Task: estimate the r2SCAN on HSE06 geometries result for the Ca-N pair (Ca_Y–N_O) in cubic yttrium sesquioxide (charge +1, spin 1/2, on the Y site with 6 O at a mean 2.28 Å, about C1 symmetry, nucleus: O with 4 Y at 2.27 to 2.33 Å, 2.89 Å from the atom with the most spin) (remark: in a test radical the isotropic part was over 25% off the all-electron value).
Answer: ¹⁷O Fermi contact term -4.95 MHz and A_dip(¹⁷O) (A∥ = A_iso + 2A_dip) -3.62 MHz

Q: What does DD-PBE0 on HSE06 geometries give for Pt substituting for Al (Pt_Al) in α-aluminum(III) oxide [R-3c] (charge -2, spin 1/2, about C1 symmetry, nucleus: O with 4 Al at 1.86 to 1.99 Å, 2.82 Å from the atom with the most spin) (remark: this charge is never the stable one)?
A: The ¹⁷O Fermi contact term is -4.69 MHz, the A_dip(¹⁷O) (A∥ = A_iso + 2A_dip) is -1.37 MHz, the nuclear quadrupole coupling constant of ¹⁷O is 2.48 MHz and the local spin population from Voronoi analysis is 0.006 electrons.

Q: What does HSE06 give for the B-Si pair (B_Si–Si_Hf) in hafnon (hafnium(IV) silicate) (charge -2, spin 1/2, about Cs symmetry, nucleus: O with 1 Si at 1.63 Å and 2 Hf at 2.08 to 2.34 Å, 4.71 Å from the atom with the most spin)?
A: The ¹⁷O Fermi contact term is -8.32 MHz, the A_dip(¹⁷O) (A∥ = A_iso + 2A_dip) is -1.04 MHz, the nuclear quadrupole coupling constant of ¹⁷O is -2.90 MHz, the electric field gradient asymmetry parameter is 0.66, the local spin population from Voronoi analysis is 0.006 electrons and the atomic s spin population ρs (PAW sphere) is 0.001 electrons.

Q: What does r2SCAN on HSE06 geometries give for Te on O's site in monoclinic HfO2 [P21/c] (charge -1, spin 1/2, on the O site with 3 Hf at a mean 2.08 Å, about C1 symmetry, nucleus: O with 4 Hf at 2.13 to 2.21 Å, 2.13 Å from the atom with the most spin) (remark: in a test radical the isotropic part was over 25% off the all-electron value)?
A: The ¹⁷O Fermi contact term is -2.25 MHz and the A_dip(¹⁷O) (A∥ = A_iso + 2A_dip) is -3.05 MHz.

Task: estimate the DD-PBE0 on HSE06 geometries result for S substituting for O (S_O) in ordered Hf0.5Zr0.5O2 [Pc] (polar orthorhombic phase, Hf and Zr in alternate (001) planes, charge +1, spin 1/2, on the O site with 2 Hf and 1 Zr at a mean 2.11 Å, about C1 symmetry, nucleus: O with 2 Zr at 2.14 to 2.28 Å and 2 Hf at 2.15 to 2.30 Å, 2.75 Å from the atom with the most spin) (remark: this charge is never the stable one).
Answer: ¹⁷O Fermi contact term -16.0 MHz, A_dip(¹⁷O) (A∥ = A_iso + 2A_dip) -9.26 MHz, nuclear quadrupole coupling constant of ¹⁷O 1.05 MHz and local spin population from Voronoi analysis 0.057 electrons

Task: estimate the PBEsol on HSE06 geometries result for the Si-vacancy pair (Si_La–V_La) in hexagonal lanthanum sesquioxide [P-3m1] (charge -1, spin 1/2, about C1 symmetry, nucleus: O with 1 O at 2.40 Å and 4 La at 2.40 to 2.51 Å, 2.4 Å from the atom with the most spin) (remark: this charge is never the stable one).
Answer: ¹⁷O Fermi contact term -31.7 MHz, A_dip(¹⁷O) (A∥ = A_iso + 2A_dip) -46.5 MHz, nuclear quadrupole coupling constant of ¹⁷O -5.04 MHz and local spin population from Voronoi analysis 0.307 electrons

Q: What does HSE06 give for C on O's site next to La on Zr's site in monoclinic ZrO2 [P21/c] (charge 0, spin 1/2, on the O site with 4 Zr at a mean 2.21 Å, about C1 symmetry, nucleus: O with 4 Zr at 2.20 to 2.24 Å, 2.72 Å from the atom with the most spin)?
A: The ¹⁷O Fermi contact term is -4.80 MHz, the A_dip(¹⁷O) (A∥ = A_iso + 2A_dip) is -2.24 MHz, the nuclear quadrupole coupling constant of ¹⁷O is 0.69 MHz, the electric field gradient asymmetry parameter is 0.59, the local spin population from Voronoi analysis is 0.013 electrons and the atomic s spin population ρs (PAW sphere) is 0.001 electrons.

Task: estimate the HSE06 result for Mn substituting for Ti (Mn_Ti) in anatase titanium(IV) oxide (charge +1, spin 2, about Cs symmetry, nucleus: O with 1 Mn at 1.88 Å and 2 Ti at 1.95 Å, 1.88 Å from the atom with the most spin) (remark: a lower, rearranged state exists; a state with opposed spins is lower; the ground state is unsure).
Answer: ¹⁷O Fermi contact term 0.10 MHz, A_dip(¹⁷O) (A∥ = A_iso + 2A_dip) 2.64 MHz, nuclear quadrupole coupling constant of ¹⁷O 3.28 MHz, electric field gradient asymmetry parameter 0.78, local spin population from Voronoi analysis 0.001 electrons and integrated p spin density inside the atomic PAW sphere -0.007 electrons

Task: estimate the PBEsol on HSE06 geometries result for the In-Mg pair (In_Ga–Mg_Ga) in β-gallium sesquioxide [C2/m] (charge 0, spin 1/2, on the Ga site with 6 O at a mean 2.00 Å and the Ga site with 6 O at a mean 2.00 Å, about C1 symmetry, nucleus: O with 2 Ga at 1.80 to 1.82 Å and 1 Mg at 1.97 Å, 2.87 Å from the atom with the most spin).
Answer: ¹⁷O Fermi contact term -5.90 MHz, A_dip(¹⁷O) (A∥ = A_iso + 2A_dip) -14.4 MHz, nuclear quadrupole coupling constant of ¹⁷O 4.14 MHz and local spin population from Voronoi analysis 0.092 electrons

Task: estimate the HSE06 result for the F-Hf pair (F_O–Hf_Si) in alpha-quartz silicon(IV) oxide (charge 0, spin 1/2, about C1 symmetry, nucleus: O with 2 Si at 1.62 Å, 1.62 Å from the atom with the most spin, the lower in isotropic coupling's size of 2 such) (remark: this charge is never the stable one).
Answer: ¹⁷O Fermi contact term -43.9 MHz, A_dip(¹⁷O) (A∥ = A_iso + 2A_dip) -4.08 MHz, nuclear quadrupole coupling constant of ¹⁷O -5.56 MHz, electric field gradient asymmetry parameter 0.24, local spin population from Voronoi analysis 0.028 electrons and atomic s spin population ρs (PAW sphere) 0.005 electrons

Task: estimate the PBEsol on HSE06 geometries result for Cd on Ge's site in rutile GeO2 [P42/mnm] (charge -1, spin 1/2, about D2h symmetry, nucleus: O with 2 Ge at 1.83 to 1.85 Å and 1 Cd at 2.07 Å, 2.07 Å from the atom with the most spin, mean of 4 alike).
Answer: ¹⁷O Fermi contact term -27.9 MHz, A_dip(¹⁷O) (A∥ = A_iso + 2A_dip) -25.7 MHz, nuclear quadrupole coupling constant of ¹⁷O 8.05 MHz and local spin population from Voronoi analysis 0.156 electrons

Task: estimate the r2SCAN on HSE06 geometries result for the Li-Li pair (Li_Mg–Li_Mg) in B1 magnesium monoxide (charge -1, spin 1/2, about C2v symmetry, nucleus: O with 4 Mg at 2.09 to 2.13 Å and 2 Li at 2.33 to 2.34 Å, with the most spin) (remark: HSE06, which gave the structure, may spread the hole too far; in a test radical the isotropic part was over 25% off the all-electron value).
Answer: ¹⁷O Fermi contact term -63.8 MHz and A_dip(¹⁷O) (A∥ = A_iso + 2A_dip) -82.7 MHz